Simulation summary

crystal  space group  theory  remark  result
cubic CsSc15C10  Im-3m, cubic  a learned potential, on a structure that the potential relaxed and DFT didn't  -  MLIP-relaxed volume (no DFT relaxation) 16.43 Å³ per atom; energy of formation ΔE_f from a machine-learned interatomic potential at the geometry optimized with that potential rather than DFT -0.463 eV per atom; machine-learned force field energy above the hull of competing phases (MLFF-optimised geometry, not optimised by DFT) 135 meV/atom
trigonal Mg3In28CrN32  P3m1, trigonal  r2SCAN meta-GGA  -  density 6.42 g/cm³; formation energy ΔE_cp relative to the most competing phases 31 meV/atom; cohesion energy 3.74 eV per atom
cubic PdP4F12  I-43m, cubic  r2SCAN+rVV10  -  average volume per atom 15.4 Å³ per atom
Cu28Be3Ge5  P31m  DFT-LDA  -  average volume per atom 11.2 Å³ per atom
orthorhombic CsHfReN4(100)  Pna21, orthorhombic  r2SCAN+rVV10  may be polar  specific surface energy 0.89 J m-2
tetragonal Y2ZrRu2Ag2  I4/mmm, tetragonal  r2SCAN meta-GGA  -  density 8.34 g/cm³; formation energy ΔE_cp relative to the most competing phases 37 meV/atom; cohesion energy 5.03 eV per atom; DOS(E_F) 0.30 per eV per atom
Co3Ir  P2/c  r2SCAN meta-GGA  -  magnetic moment per atom 1.49 μB/atom
rhombohedral LuHf2Os6(01-18)  R-3m, rhombohedral  r2SCAN meta-GGA  -  specific surface energy 2.70 J m-2
tetragonal SrSiAs2  I-42d, tetragonal  HSE06 hybrid DFT  -  theoretical electronic band gap 1.41 eV
Mo3S8  P3m1  r2SCAN+rVV10  -  density 3.49 g/cm³; formation energy ΔE_cp relative to the most competing phases 48 meV/atom; cohesion energy 4.62 eV per atom
L10 AgSbTe2(210)  -  r2SCAN+rVV10  -  WF 4.62 eV
CsRbSiTe3  C2/m  r2SCAN+rVV10  -  magnetic moment per atom 0.00 μB/atom